Simulation summary

Crystal; Symmetry; Functional; Remark; Theoretical band gap [eV]
SrAgO2; Cmmm; HSE12; doubtful; 0.41
SnSi2Ge3; No. 44; sX-LDA; -; 0.41